DFT results

Compound  Case  Method  Remark  Activation barrier from the adsorbed reactant [eV]  Energy of the transition state relative to the gas-phase reactant [eV]
(CH3)3CNH2* → CH3C(CH2)(CH3)NH2* + H* on Ir(111)  -  RPBE//rev-vdW-DF2  -  0.90  0.47
reaction Ru(C2H5)Cp(CO)2* → Ru(C2H5)Cp(CO)* + CO* on Ru(0001) precovered with 5.0 C2H5 per nm²  1.59 nm² cell  optB88-vdW//rev-vdW-DF2  the same calculation in rev-vdW-DF2 missed its lab check on clean surfaces' barriers; the layer rearranges into a higher form than its reference, and a lower one may exist; the search may have missed a lower arrangement of the layer  0.72  -0.65